DFT results

NiCa4O6 in R-3c, F-on-O substitution (FO) by r2SCAN with HSE06 band edges (remark: further charges may be stable) → donor level (0/+) above Ev 1.49 eV, donor level (0/+) below Ec 1.55 eV
NbYO4 in C2/m, O-site vacancy (VO), 4i position, fractional coordinates 0.13, 0, 0.97 by DD-RSH-CAM (remark: further charges may be stable; By its imaginary polar vibration the perfect crystal would distort at 0 K, and these numbers are for the undistorted form) → transition level (0/2+) above Ev 5.07 eV, transition level (0/2+) below Ec 1.30 eV